DFT results

| Compound | Symmetry | System | Functional | Remark | Result | lab value |
|---|---|---|---|---|---|---|
| fcc nickel | - | - | PBE | - | density of states within about 0.2 eV of the Fermi level 1.577 states/eV per atom; mean Fermi velocity 2.961 10⁵ m/s; spin polarisation near the Fermi level -78.43 %; largest spin moment on one atom 0.682 μB; shear modulus (Hill average) 96.43 GPa; Young's modulus (Hill average) 249.0 GPa | ordered moment 0.6 μB (fcc, for Ni, 0 K, neutron diffraction), shear modulus 73 GPa, Young's modulus 207 GPa (fcc, average) |
| HfTiGe2 | P21/m | - | PBE | doubtful | density of states within about 0.2 eV of the Fermi level 0.295 states/eV per atom | - |
| HgSiCSe | - | sheet | PBEsol+SOC | - | density of states within about 0.2 eV of the Fermi level 0.419 states/eV per atom | - |
| Ba2BiTaO6 | P4/mmm | - | r2SCAN+rVV10 | - | density of states within about 0.2 eV of the Fermi level 0.087 states/eV per atom | - |
| Ti2V2Si3Ge | Pm | - | optB88-vdW | - | density of states within about 0.2 eV of the Fermi level 0.710 states/eV per atom | - |
| nickel trialuminide (NiAl3) | R-3m | - | WC | - | density of states within about 0.2 eV of the Fermi level 0.318 states/eV per atom; mean Fermi velocity 6.612 10⁵ m/s | - |
| Zr2FeCu3 | R-3m | in the Zr2FePt3 lattice | optB88-vdW | - | density of states within about 0.2 eV of the Fermi level 1.263 states/eV per atom; spin polarisation near the Fermi level -22.45 %; largest spin moment on one atom 2.235 μB | - |
| cubic BaNbO3 | - | - | LDA | - | density of states within about 0.2 eV of the Fermi level 0.232 states/eV per atom; shear modulus (Hill average) 106.8 GPa; Young's modulus (Hill average) 272.5 GPa; elastic constant C11 389.2 GPa; elastic constant C12 109.8 GPa; elastic constant C44 89.07 GPa | - |
| rutile niobium dioxide | P42/mnm | - | PBE | - | density of states within about 0.2 eV of the Fermi level 0.494 states/eV per atom | - |
| ZrMo2NbN4 | Cmmm | - | LDA | - | density of states within about 0.2 eV of the Fermi level 0.591 states/eV per atom | - |
| cesium (Cs) | Fm-3m | - | PBE | - | density of states within about 0.2 eV of the Fermi level 1.244 states/eV per atom; mean Fermi velocity 5.549 10⁵ m/s; energy relative to the bcc structure 0.00 meV/atom | - |
| In3NPAs | P3m1 | [0001] axis strained uniaxially by +1.5% | PBEsol | - | density of states within about 0.2 eV of the Fermi level 0.134 states/eV per atom | - |
| NiAs-type chromium monotelluride | P63/mmc | - | r²SCAN | - | density of states within about 0.2 eV of the Fermi level 0.353 states/eV per atom; mean Fermi velocity 4.220 10⁵ m/s; spin polarisation near the Fermi level 95.70 %; largest spin moment on one atom 3.841 μB | ordered moment 2.45 μB (NiAs type, for Cr) |
| WAg | Pm-3m | - | PBEsol+SOC | - | density of states within about 0.2 eV of the Fermi level 1.176 states/eV per atom; mean Fermi velocity 3.574 10⁵ m/s | - |
| Fe2Pt3Ni3 | C2/m | +2% (001) biaxial strain | PBE | - | density of states within about 0.2 eV of the Fermi level 1.087 states/eV per atom; spin polarisation near the Fermi level -56.70 %; largest spin moment on one atom 2.841 μB; energy relative to the unstrained cell 11.27 meV/atom; mean in-plane stress, positive in tension 6.670 GPa | - |
| LuZrPt4 | F-43m | - | PBEsol | - | density of states within about 0.2 eV of the Fermi level 0.656 states/eV per atom | - |
| Ti2TaMoSi4 | Pmm2 | +1.5% (001) biaxial strain | LDA | - | density of states within about 0.2 eV of the Fermi level 0.507 states/eV per atom | - |
| ZnAl2 | P-3m1 | -2% (0001) biaxial strain | r²SCAN | - | density of states within about 0.2 eV of the Fermi level 0.330 states/eV per atom; mean Fermi velocity 13.09 10⁵ m/s; energy relative to the unstrained cell 9.928 meV/atom; mean in-plane stress, positive in tension -5.030 GPa | - |
| RbNb2O5 | Cmmm | -2.25% biaxial strain in the (001) plane | rev-vdW-DF2 | - | density of states within about 0.2 eV of the Fermi level 0.190 states/eV per atom; energy relative to the unstrained cell 18.91 meV/atom; mean in-plane stress, positive in tension -11.15 GPa | - |
| AgCoAl | I4mm | +1.5% biaxial strain in the (001) plane | PBEsol | - | density of states within about 0.2 eV of the Fermi level 0.483 states/eV per atom; energy relative to the unstrained cell 2.894 meV/atom; mean in-plane stress, positive in tension 2.273 GPa | - |
| Ta2MoVC4 | C2/m | +2% (001) biaxial strain | r²SCAN | - | density of states within about 0.2 eV of the Fermi level 0.398 states/eV per atom; energy relative to the unstrained cell 16.72 meV/atom; mean in-plane stress, positive in tension 12.44 GPa | - |
| WReSe4 | Cm | -0.8% (100) biaxial strain | PBE+D3(BJ) | - | density of states within about 0.2 eV of the Fermi level 0.370 states/eV per atom; energy relative to the unstrained cell 1.367 meV/atom; mean in-plane stress, positive in tension -1.419 GPa | - |
| LuPdIn | P-62m | (0001) plane strained biaxially by +2%, remaining dimensions unchanged | r²SCAN | - | density of states within about 0.2 eV of the Fermi level 0.602 states/eV per atom; mean in-plane stress, positive in tension 4.301 GPa | - |
| HfTi3Si2Ge2 | Pm | [100] axis strained uniaxially by -1% | PBE | - | density of states within about 0.2 eV of the Fermi level 0.295 states/eV per atom; energy relative to the unstrained cell 1.180 meV/atom; uniaxial stress, positive in tension -2.400 GPa | - |